* AlH(N(CH3)3)* decomposition to AlH* and N(CH3)3* over Ru(0001): harmonic transition-state theory on RPBE//rev-vdW-DF2 log10 of the forward rate constant in s⁻¹ (200 °C) 0.3, log10 of the forward rate constant in s⁻¹ (300 °C) 2.6, log10 of the forward rate constant in s⁻¹ (400 °C) 4.2, log10 of the backward rate constant in s⁻¹ (300 °C, per site at unit coverages) 11.8